DFT results

Experimentally, Bi2Se3 (R-3m) has a density of 7.68 g/cm³ (paraguanajuatite, single crystal) and a = 4.14 Å. Calculations on rhombohedral Bi$_2$Se$_3$ with PBE+D3(BJ) yield a density of 7.719 g/cm³, a mean distance to the nearest neighbour of 2.906 Å, a lattice constant a of 4.144 Å, a lattice constant c of 28.42 Å and a mean distance from the Se site to its first shell of neighbours of 2.966 Å.

With MACE-MPA-0 (machine-learned potential), we obtain for RuPb$_2$GeO$_6$ [I4/m, No. 87] an energy of formation of -1.25 eV/atom.

Calculations on TiHf$_2$SiO$_8$ [I$\bar{4}$m2, No. 119] (-1% biaxial strain in the (001) plane) with LDA yield an energy relative to the unstrained cell of 3.154 meV/atom and a mean in-plane stress, positive in tension of -4.309 GPa.

Calculations on D023 ZrAl3 [I4/mmm] (+2% biaxial strain in the (001) plane) with SevenNet-l3i5 (machine-learned potential) yield an energy relative to the unstrained cell of 6.355 meV/atom and a mean in-plane stress, positive in tension of 2.768 GPa.

Calculations on MnCs$_2$As$_2$O$_7$ [Cc, No. 9] with PBE+U yield an energy of formation of -2.00 eV/atom.

Calculations on Zn$_3$CdO$_4$ [P1, No. 1] (P1 order with 42% unlike pairs) with GGA-PBEsol yield a density of 6.009 g/cm³, a mean distance to the nearest neighbour of 1.996 Å, a lattice constant a of 3.309 Å, a lattice constant b of 5.767 Å and a lattice constant c of 6.317 Å.

Calculations on GaScN$_2$ [P4/mmm, No. 123] (+1% biaxial strain in the (100) plane, other dimensions held) with PET-OMAD-S (machine-learned potential) yield an energy relative to the unstrained cell of 3.494 meV/atom and a mean in-plane stress, positive in tension of 5.282 GPa.

Experimentally, unstrained Ga2O3 (monoclinic, C2/m) has a band gap of 4.9 eV. Calculations on Ga2O3 [R-3] (+1.2% uniaxial strain along [0001]) with PBE0@PBE yield a calculated band gap of 5.10 eV.

With GGA-PBEsol, we obtain for Al$_2$GaScN$_4$ [Cm, No. 8] (-4.5% uniaxial strain along [010], other dimensions held) a hole mass (harmonic mean over directions) of 1.138 m_e, an energy relative to the unstrained cell of 25.10 meV/atom and a uniaxial stress, positive in tension of -15.74 GPa.

Calculations on Ge$_4$SiC$_3$ [P3m1, No. 156] with GFN1-xTB (tight binding) yield a volume of 16.2 Å³/atom.

With PET-OMat-S+D3(BJ) (machine-learned potential), we obtain for Zn$_2$As$_2$O$_7$ [C2/m, No. 12] (+1% biaxial strain in the (100) plane) an energy relative to the unstrained cell of 1.419 meV/atom and a mean in-plane stress, positive in tension of 1.815 GPa.

With rev-vdW-DF2, we obtain for SnGe$_3$Se$_4$ [Pm, No. 6] (+0.75% uniaxial strain along [010]) a volume of 24.6 Å³/atom.